DFT results

1. Li4FeP2 in Immm: PBEsol ν_VRH 0.285, polycrystalline longitudinal elastic wave velocity vl 3.920 km s⁻¹, polycrystalline transverse sound velocity 2.149 km s⁻¹, Debye temperature ΘD from the average sound velocity 260.2 K
2. ZnSnS2 in Pmmm: r2SCAN E_form -0.47 eV/atom